Ba2LaAlTe5 (space group Cmc21) by r²SCAN+rVV10 => electrons per atom (filled shells, Te 5s) 1.8, band centre from the valence band top (filled shells, Te 5s) -10.07 eV, electrons per atom (filled shells, Te 5p) 4.9, band centre from the valence band top (filled shells, Te 5p) -1.58 eV
C14 Laves phase KAu2 (space group P63/mmc) by r2SCAN meta-GGA => unscreened plasma energy of free electrons 4.86 eV, least unscreened plasma energy over polarisations 4.79 eV, plasmonic quality −ε1/ε2 at 633 nm 0.02, sunlight absorbed by an opaque piece 47 %, daylight through a 10 nm film 42 %, width of hyperbolic range 0.00 eV
CsLi2BiI6 (space group R-3, no. 148) by r²SCAN+rVV10 => nearest neighbours (Li–I) 2.98 Å, nearest neighbours (Bi–I) 3.08 Å, nearest neighbours (Cs–I) 3.81 Å
Sc5TiIr6 (space group Immm, no. 71) by r2SCAN meta-GGA => unscreened plasma energy of free electrons 4.47 eV, least unscreened plasma energy over polarisations 2.74 eV, lowest plasmon 12.90 eV, plasmonic quality −ε1/ε2 at 633 nm 0.29, sunlight absorbed by an opaque piece 42 %, daylight through a 10 nm film 35 %
PrPdIn2 (space group I4mm, no. 107) by r2SCAN meta-GGA => electrons per atom (filled shells, In 5p) 2.0, band centre from the Fermi level (filled shells, In 5p) -2.47 eV
NaBC (space group P-6m2, no. 187) by r2SCAN meta-GGA => electron effective mass 0.36 electron masses
Ca2RhAg (space group P4/mmm, no. 123) by r2SCAN meta-GGA => unscreened plasma energy of free electrons 4.18 eV, lowest plasmon 10.04 eV, plasmonic quality −ε1/ε2 at 633 nm 0.85, sunlight absorbed by an opaque piece 32 %, daylight through a 10 nm film 40 %, width of hyperbolic range 0.00 eV
SrCaPt2Zn (space group Imm2, no. 44) by r2SCAN meta-GGA => mean Bader charge (Sr) 1.32 e, mean Bader charge (Ca) 1.38 e, mean Bader charge (Pt) -1.39 e, mean Bader charge (Zn) 0.07 e
C6H11NO2 (space group P-1, no. 2) by r²SCAN+rVV10 => bulk over shear modulus 2.35, longitudinal sound speed 4.30 km/s, transverse sound speed 2.24 km/s, mean sound speed 2.50 km/s, Debye temperature 381 K, minimum lattice thermal conductivity 1.3 W/(m K)
CrIr (space group Pnma) by r2SCAN meta-GGA => states at Fermi level with spin-orbit coupling 0.82 per eV per atom, cohesive energy with spin-orbit coupling 5.11 eV/atom
BaHfPt (space group P4/nmm, no. 129) by r2SCAN meta-GGA => colour CIELAB (L*) 71, colour CIELAB (a*) 4, colour CIELAB (b*) 6, colour CIELAB (C*) 7
LaNiAsN (space group P4/nmm) by r2SCAN meta-GGA => electrons per atom (filled shells, As 4s) 1.4, band centre from the Fermi level (filled shells, As 4s) -11.94 eV, electrons per atom (filled shells, As 4p) 3.3, band centre from the Fermi level (filled shells, As 4p) -4.90 eV, electrons per atom (filled shells, N 2p) 3.9, band centre from the Fermi level (filled shells, N 2p) -3.72 eV